{"formula": "amorphous SiO2 with 4.1 OH per nm²", "case": "reaction O-H* + SiMe3(NMe2) → O-SiMe3* + HNMe2 (SiMe3(NMe2) = (dimethylamino)trimethylsilane), 1.45 nm² cell", "xc": "HSE06-D3(BJ)//r2SCAN+rVV10", "remark": "not checked against measurements; one patch of a glass that a learned potential made; the slab has a lower form", "energy of the adsorbed products relative to the separated reactants [eV]": -1.57, "E(separated products) − E(separated reactants) [eV]": -1.00, "overall energy change from isolated reactants to isolated products (with annealing of the surface) [eV]": -1.10, "ΔE_des (gaseous product) [eV]": 0.58}
{"formula": "amorphous In-Ga-Zn oxide (In:Ga:Zn = 1:1:2)", "case": "Zn atom (bonded to 4 O; to 5 O without the defect; 2.42 Å from the defect) at an O vacancy (charge +2; the missing O was bonded to 1 In, 1 Ga and 2 Zn; nearest metals Zn at 2.4 Å, In at 2.5 Å, Zn at 2.7 Å, Zn at 2.9 Å and Ga at 3.0 Å)", "xc": "r2SCAN", "remark": "such values missed their lab check; a learned potential made the glass; includes a lasting rearrangement of the glass", "QCC C_Q for Zn-67 [MHz]": 20.6, "asymmetry parameter η of the electric field gradient tensor": 0.83}
{"formula": "gas-phase dissociative ionization e⁻ + HfBr(NMe2)3 → Hf(NMe2)3⁺ + Br + 2 e⁻", "xc": "B2GP-PLYP-D3(BJ)//ωB97X-D3(BJ)", "remark": "not checked against measurements", "thermodynamic threshold energy at 0 K [eV]": 10.29}
{"formula": "a-InGaZnO (In:Ga:Zn = 10:1:1)", "case": "O atom (bonded to 4 In at 2.13 to 2.38 Å), undefected host, quenched structure no. 2", "xc": "LAK on r2SCAN geometries", "remark": "such values missed their lab check; a learned potential made the glass", "nuclear quadrupole coupling constant C_Q of ¹⁷O [MHz]": -2.49}
{"formula": "Ga-Zn-O in the amorphous phase (Ga:Zn at. ratio 5:1)", "case": "Ga atom (bonded to 5 O at 1.84 to 2.30 Å), undefected host, quenched structure no. 2", "xc": "LAK on r2SCAN geometries", "remark": "such values missed their lab check; a learned potential made the glass; the sign means little, as η is near 1", "NQCC C_Q for Ga-71 [MHz]": -19.5}
{"formula": "surface step Ir(CH2CHCH2)2* + O* → Ir(CH2CHCH2)(CH2CHCH)* + OH* on the (111) face of iridium", "xc": "RPBE//rev-vdW-DF2", "remark": "this method puts whole depositions too far uphill", "ΔrE for separately adsorbed species [eV]": -0.05}
{"formula": "orthorhombic SnCuZr", "sg": "Pnma", "case": "r2SCAN-optimized geometry with lattice parameters b < a < c", "xc": "LAK + Boltzmann transport with a constant relaxation time", "remark": "the same calculation in r2SCAN missed its lab check on Hall coefficients for a constant mean free path; so anisotropic that a polycrystal's value can lie far from the mean", "weak-field ordinary Hall coefficient at 295 K with the magnetic field along the a axis [×10⁻¹⁰ m³/C]": 16.6, "weak-field ordinary Hall coefficient at 295 K with the magnetic field along the b axis [×10⁻¹⁰ m³/C]": 3.63, "ordinary part of the weak-field Hall coefficient at 295 K for H//c (RH < 0 if electron-like) [×10⁻¹⁰ m³/C]": -0.890, "directional mean of the ordinary Hall coefficient for ωcτ ≪ 1 at 295 K (RH < 0 for electrons) [×10⁻¹⁰ m³/C]": 6.45}
{"formula": "NiSi2", "sg": "Fm-3m", "case": "free-standing 1.21 nm diameter [100] nanowire, 48 atoms per repeat, as Ni16Si32, 300 K, current along the wire", "xc": "r2SCAN", "remark": "not checked against measurements; very sensitive to the Fermi level", "ballistic conductance [G₀]": 5.72, "Sharvin conductance per unit cross section GSh/A [×10¹⁵ S/m²]": 0.382, "ballistic conductance per area normalized to the bulk value": 0.732, "(σ/τ)/(σ/τ)_bulk at equal constant τ": 0.493}
{"formula": "cubic ZrN", "sg": "Fm-3m", "case": "vacancy-mediated Si diffusion, N-site substitutional–vacancy pair, vacancy also on the N site", "xc": "RPBE on r2SCAN geometries", "remark": "not checked against measurements", "solute–vacancy binding energy (positive = attractive) [eV]": 0.16}
{"formula": "porous organosilicate glass (SiCOH) with a CH3:Si ratio of 2:3 (Si27C18O45H54 model)", "case": "one He atom, at rest in the lowest-energy site of one cell, centered 2.74 Å from the nearest atom of the pristine glass, shortest contact He–H 2.78 Å", "xc": "r2SCAN+rVV10", "remark": "the glass is a bond-switching model", "helium partial charge from Bader analysis [e]": -0.01, "maximum host-atom displacement [Å]": 0.05, "strain energy E_strain of the host glass [eV]": 0.00}
{"formula": "cubic ZnSe", "sg": "F-43m", "case": "intrinsic stacking fault on (111), 2% biaxial compressive strain in the plane", "xc": "HSE06 on r2SCAN geometries", "−eΔφ across the fault, going toward the cation face (φ = electrostatic potential) [eV]": 0.003}
{"formula": "initially bare Cu(110), after adsorbing 5.6 O per nm²", "case": "0.72 nm² cell", "xc": "r2SCAN+rVV10", "remark": "a rebuilt layer, which a real surface needn't reach; from a provisional projection", "pre-modification mean ICOHP of the Cu-Cu back bonds that survive, at surface Cu that becomes bonded to 1 added O [eV]": -0.87, "⟨ICOHP⟩ of intact Cu–Cu backbonds, after modification, surface Cu with 1 added O [eV]": -0.79}
{"formula": "SrCdGe", "sg": "Pnma", "case": "r2SCAN structure, axes b < a < c", "xc": "PBEsol", "specific Sharvin conductance, (111) plane [×10¹⁵ S/m²]": 0.0956}
{"formula": "cobalt replacing silicon at a (112)[1-10] symmetrical tilt boundary in C11b MoSi2", "case": "boundary loaded with 1.22 solute atoms per nm²", "xc": "r2SCAN", "remark": "the functionals differ on the solute's moment", "Co solute magnetic moment [μB]": 1.24}
{"formula": "cleavage of iodine from surface-bound Al(CH3)ClI, with Al(CH3)Cl and I both staying adsorbed, on Al3Ti(110) terminated by aluminum", "xc": "RPBE//rev-vdW-DF2", "reaction barrier measured from the adsorbed reactant [eV]": 0.03, "apparent activation barrier, referenced to the gas-phase reactant [eV]": -0.96}
{"formula": "GaCl3 adsorbed on bare Co(0001)", "case": "coverage 1.19 per nm², intact", "xc": "r2SCAN+rVV10", "remark": "this method missed its lab check; counts from the monomer, though the vapour can be largely dimers; at best metastable, as a reacted form is lower in r2SCAN+rVV10", "adsorption energy (negative if bound) [eV]": -2.13}
{"formula": "a-InGaZnO (In:Ga:Zn = 2:3:1)", "case": "O atom (neighbours Ga at 1.86 Å (which has 4 O), Ga at 1.87 Å (4 O), Ga at 1.88 Å (3 O); 3.61 Å from the defect) at an O vacancy holding one H (charge 0; as H on metal; the missing O was bonded to 1 In, 1 Ga and 1 Zn; nearest metals In at 1.9 Å, Zn at 2.1 Å, Ga at 2.3 Å, In at 3.3 Å and In at 3.4 Å)", "xc": "LAK on r2SCAN geometries", "remark": "a learned potential made the glass; it may ionize in a larger cell; this form is never the stable one in HSE06", "spin-up minus spin-down s-electron count in the atomic PAW sphere [electrons]": 0.006, "p contribution to the atom's net spin in its projector augmented-wave (PAW) sphere [electrons]": 0.040}
{"formula": "Si2N2O glass", "case": "reaction Si-O + HF → Si-F + H-O of one molecule with one Si-O bond, at one Si–O–Si linkage of 120°, 1.63 Å breaking bond selected for a low-energy saddle point, target Si bonded to 3 O and 1 N, leaving O to 2 Si", "xc": "PBE0-D3(BJ) on r2SCAN+rVV10 geometries", "remark": "a learned potential made the glass; the attacked bond doesn't fully break", "calculated zone-centre energy gap of the cell at the reaction's saddle point [eV]": 5.96, "calculated band gap Eg of the simulation cell (Γ point, product) [eV]": 6.00}
{"formula": "homogeneous gas reaction in which AlF3 and AlH3 swap ligands to yield AlHF2 and AlH2F", "xc": "ωB97X-D3(BJ)", "reacting Al-F bond length in reactant 1 [Å]": 1.64, "Mayer bond order (MBO) of the reactive Al–F bond in the first reactant": 1.15, "Hirshfeld partial charge on the Al atom of the first reactant [e]": 0.86, "separation between the Al and H atoms of the second reactant's reacting bond [Å]": 1.59, "Al–H Mayer bond order in the second reactant (reacting bond)": 0.95, "q_Hirshfeld(Al) in reactant 2 [e]": 0.49}
{"formula": "one Ru atom on a free-standing 1H-TaS2 monolayer with a top-bottom S vacancy pair at the closest possible separation", "xc": "r2SCAN+rVV10 on rev-vdW-DF2 geometries", "remark": "this method missed its lab check; noisy, as this method makes the sheet falsely magnetic", "maximum binding energy over all sites, relative to the free atom (positive = bound) [eV]": 6.96, "saddle-point energy for permeation relative to the free atom [eV]": -4.78, "energy of the lowest-energy site referenced to the adatom on the pristine sheet [eV]": -2.53, "energy difference between the penetration transition state and an adatom on the pristine sheet, positive if the transition state is higher [eV]": -0.34}
{"formula": "a-InGaZnO (In:Ga:Zn = 2:1:1)", "case": "O atom (bonded to 4 In at 2.14 to 2.42 Å), undefected host, quenched structure no. 6", "xc": "LAK on r2SCAN geometries", "remark": "such values missed their lab check; a learned potential made the glass", "nuclear quadrupole coupling constant C_Q of ¹⁷O [MHz]": -2.89}
{"formula": "gaseous HfF4⁻", "case": "doublet, anion of: hafnium tetrafluoride", "xc": "ωB97X-D3(BJ)", "hafnium–fluorine distance (centre to ligand) [Å]": 1.982, "minimum F-Hf-F angle [deg]": 93, "largest ∠F–Hf–F [deg]": 152}
{"formula": "amorphous Ta2N with one added Rh atom", "case": "largest-void insertion with ionic relaxation, mean of the per-site values", "xc": "RPBE on r2SCAN geometries", "remark": "the same calculation in r2SCAN missed its lab check; a learned potential made the glass; other atoms move most in some hops; single hops understate the barrier to diffusion", "single-hop diffusion barrier, easiest hop [eV]": 1.55, "solution energy at the easiest hop's saddle against bulk Rh [eV]": 0.86}
{"formula": "pair of neutral Pd and Cd atoms in vacuum", "case": "lowest electronic state found, head-on collision, vs. center-of-mass energy", "xc": "scalar-relativistic ωB97M-V", "remark": "not checked against measurements", "r_min at 1 eV [Å]": 2.070, "r_min at 3 eV [Å]": 1.937, "r_min at 10 eV [Å]": 1.726, "r_min at 30 eV [Å]": 1.493, "r_min at 100 eV [Å]": 1.211, "r_min at 300 eV [Å]": 0.951}